Calculations on Al12Co2Ni [C2/m] with vdW-DF2 (remark: doubtful: it includes the strain energy of another functional's geometry) yield an excess enthalpy over a mechanical mixture of Cmmm Al4Co and Cmmm Al4Ni of 20.94 meV atom⁻¹.